Simulation summary

## Nb2AsP (010) (Imm2, no. 44), t_film = 6.9 Å
PBE results
work function: 4.60 eV

## CuO (copper oxide) (P42/mmc, no. 131), (101) slab, t_film = 5.0 Å
PBEsol results
work function: 5.59 eV
experiment: CuO (tenorite, C2/c): work function 5.3 eV

## GaAlAsBi (11-20) (R3m, no. 160), t_film = 6.3 Å
PBE+D4 results
work function: 4.64 eV

## orthorhombic NiGe (010), t_film = 3.5 Å
r²SCAN results
work function: 5.03 eV

## Mg2ZnSi2 (magnesium zinc silicide) (P2/c, no. 13), (001) slab, t_film = 16.7 Å
PBE results
work function: 3.39 eV

## ZrSnSe4 (zirconium tin selenide), ultrathin sheet
PBEsol results
work function: 5.89 eV

## HfTiSi4 (hafnium titanium silicide) (Amm2, no. 38), (010) slab, t_film = 5.4 Å
PBE results
work function: 4.50 eV

## FeTi2S2Se2 (010) (C2/m, no. 12), t_film = 8.4 Å
PBEsol results
remark: doubtful
work function: 4.77 eV

## Li2Sn5 (P4/mbm), (100) surface, 10.2 Å film
r²SCAN results
work function: 3.88 eV

## intermetallic Ga3Sn, (010) surface slab, roughly 8 angstroms thick, using the ordered phase's crystallographic axes, outermost tin atoms replaced by zinc
PBE results
work function: 4.18 eV

## intermetallic PbBi (110) (P4/mmm, no. 123), t_film = 7.3 Å
PBE results
work function: 3.90 eV

## HfRu, (110) film, about 11 Å thick, with Ga for the outermost Hf
PBEsol results
work function: 4.58 eV

## intermetallic TiNbRu4Al2 (10-10) (R-3m, no. 166), t_film = 5.0 Å
PBEsol results
work function: 4.27 eV

## CuAl2-type Ta2Ni (101), t_film = 9.6 Å
r²SCAN results
work function: 4.31 eV

## PtAgCu2 (Pmm2), (110) surface, 4.4 Å film
LDA results
work function: 5.45 eV

## intermetallic Au3CuSn4 (100) (C2/m, no. 12), t_film = 16.5 Å
PW91 results
work function: 4.18 eV

## CoCuAl2 (P4/mmm), (110) surface, 8.1 Å film
PBEsol results
work function: 4.79 eV

## NiAs-type NiBi (10-10) (P63/mmc, no. 194), t_film = 14.2 Å
PBE results
work function: 4.12 eV

## intermetallic SnBi, (001) surface slab, thickness ~10 Å, Zn replacing the outermost Sn atoms
PBE+D3(BJ) results
work function: 3.95 eV

## LaTiGe2 (lanthanum titanium germanide) (Cmcm, no. 63), (001) slab, t_film = 8.3 Å
r²SCAN results
work function: 3.39 eV

## TaGa3 (I4/mmm), (100) surface, 5.8 Å film
PBE results
work function: 4.42 eV

## intermetallic NiAl6 (11-20) (R-3m, no. 166), t_film = 7.1 Å
r²SCAN results
work function: 4.21 eV

## HfSnSe4 (hafnium tin selenide) (I41/a, no. 88), (001) slab, t_film = 3.4 Å
PBEsol results
work function: 6.04 eV

## CuBr2 (copper bromide) (C2/m, no. 12), ultrathin sheet, thickness of 3 layers
PBEsol+D3(BJ) results
work function: 5.78 eV

## TiAs2 (titanium arsenide) (Pnnm, no. 58), (010) slab, t_film = 16.4 Å
r²SCAN results
work function: 4.88 eV

## intermetallic LuZrAu4 (100) (C2/m, no. 12), t_film = 8.9 Å
PBE results
work function: 4.85 eV

## intermetallic MnFeCo (100) (Fmm2, no. 42), t_film = 4.1 Å
PBEsol results
work function: 4.06 eV

## intermetallic Ru2Al3 (001) (I4/mmm, no. 139), t_film = 14.2 Å
PBEsol results
remark: doubtful: the k-mesh, or the interpolation on it, may be too coarse
work function: 3.33 eV

## PdNiAg2 (Pmmm), (110) surface, 6.9 Å film
PBE results
work function: 4.81 eV

## ThCo2As2 (thorium cobalt arsenide) (P4/nmm, no. 129), (100) slab, t_film = 6.2 Å
PBEsol results
work function: 3.98 eV

## anti-NiAs-type NbN (10-10), t_film = 10.3 Å
optB88-vdW results
work function: 4.00 eV
experiment: NbN (phase not stated): work function 3.92 eV

## intermetallic ReRu (11-20) (R-3m, no. 166), t_film = 5.4 Å
PBEsol results
work function: 4.64 eV